Calculated properties

According to LDA, CrLiSe<sub>2</sub> (space group R-3m, no. 166) (remark: doubtful) has a mean electron effective mass of 0.81 m_e.
At the r2SCAN+D4 level, C<sub>14</sub>H<sub>8</sub>N<sub>2</sub>Se<sub>3</sub> (space group Pca2<sub>1</sub>, no. 29) (at 8 GPa) shows a mean electron effective mass of 1.81 m_e.
According to LDA, BN (space group P-6m2) (+2% uniaxial strain along [1-100]) (remark: doubtful) has a mean electron effective mass of 0.76 m_e.
According to GLLB-SC, Mg2CdHgTe4 (space group I-4) (+1.5% biaxial strain in the (001) plane) has a mean electron effective mass of 0.16 m_e.
At the LDA level, BaZn7O8 (space group P3m1) shows a mean electron effective mass of 0.18 m_e.
According to MS2, Mo<sub>3</sub>WS<sub>2</sub>Te<sub>6</sub> (space group Imm2, no. 44) (+1.5% biaxial strain in the (010) plane) has a mean electron effective mass of 0.58 m_e.
According to optPBE-vdW, AsCl<sub>5</sub> (space group P2<sub>1</sub>/c, no. 14) (on the lattice of SbCl5) has a mean electron effective mass of 1.15 m_e.
According to r2SCAN, ordered Hg<sub>0.2</sub>Mg<sub>0.8</sub>S (space group I-4, no. 82) (+4.5% uniaxial strain along [110], other dimensions held) has a mean electron effective mass of 0.31 m_e.
At the r2SCAN level, Cu<sub>5</sub>PO<sub>4</sub>Te (space group P4/nmm, no. 129) shows a mean electron effective mass of 0.27 m_e.
At the PBEsol level, Cd2Mg5S7 (space group R3m) shows a mean electron effective mass of 0.24 m_e.
At the rev-vdW-DF2 level, CaS2C2O6F6 (space group R-3) (-2.4% biaxial strain in the (0001) plane) shows a mean electron effective mass of 0.97 m_e.
At the PBEsol level, MnTiF6 (space group P-1) (-1% biaxial strain in the (010) plane) (remark: doubtful) shows a mean electron effective mass of 3.10 m_e.
According to HSEsol, KAu2PSe4 (space group I222) has a mean electron effective mass of 0.67 m_e.
According to optB88-vdW, In<sub>2</sub>Ba<sub>3</sub>O<sub>6</sub> (space group I4/mmm, no. 139) (+1.5% uniaxial strain along [100]) has a mean electron effective mass of 0.30 m_e.
According to mBJ, Be<sub>3</sub>Pb<sub>3</sub>S<sub>2</sub>Se<sub>4</sub> (space group Cm, no. 8) has a mean electron effective mass of 1.34 m_e.
According to r2SCAN+D4, ordered Mg<sub>0.25</sub>Zn<sub>0.75</sub>O (space group Pmc2<sub>1</sub>, no. 26) (+3% shear strain between [010] and [001]) has a mean electron effective mass of 0.25 m_e.